First-principles data

Compound & Symmetry & Theory & Result \\
\hline
Ga5HfNi2 & I4/mmm, no. 139 & r2SCAN & calculated band gap 0.00 eV \\
Mg2Na3O6Rh & C2/m, no. 12 & r2SCAN & field gradient Vzz (Mg) 0.60 ×10²¹ V/m²; field gradient's asymmetry (Mg) 0.06; quadrupole coupling size (Mg) 2.88 MHz; highest NQR line (Mg) 0.862 MHz; field gradient Vzz (Rh) 12.3 ×10²¹ V/m²; field gradient's asymmetry (Rh) 0.01 \\
Ag6Al9La2 & P6/mmm, no. 191 & r2SCAN & unscreened plasma energy of free electrons 3.65 eV; least unscreened plasma energy over polarisations 3.59 eV; lowest plasmon 12.22 eV; plasmonic quality −ε1/ε2 at 633 nm 0.26; sunlight absorbed by an opaque piece 37 %; daylight through a 10 nm film 23 % \\
N8Na4Np3Zn & R-3m, no. 166 & r2SCAN & sizes of spin moments (with spin-orbit coupling, Np) 0.99 μB; net spin moment (with spin-orbit coupling) 0.93 μB per formula unit \\
C2H8N4O3 & P21/c & r²SCAN+rVV10 & electrons per atom (filled shells, C 2p) 1.7; band centre from the valence band top (filled shells, C 2p) -5.90 eV; electrons per atom (filled shells, H 1s) 0.5; band centre from the valence band top (filled shells, H 1s) -7.35 eV; electrons per atom (filled shells, O 2p) 4.9; band centre from the valence band top (filled shells, O 2p) -2.93 eV \\
O6PuRh2Tl2 & C2/m, no. 12 & r²SCAN shifted to the HSE06 gap & refractive index at 589 nm (at 33° from c) 2.16; refractive index at 589 nm (at 33° from a) 2.33; refractive index at 589 nm (along b) 2.39 \\
CaPd2Sn4Sr & Amm2, no. 38 & r2SCAN & formation energy -0.69 eV/atom \\
C30H44P2PtS2 & P-1, no. 2 & r²SCAN+SOC & valence spin splitting 0.00 meV; valence spin splitting coefficient α 0.00 eV Å; conduction spin splitting 0.00 meV; conduction spin splitting coefficient α 0.00 eV Å \\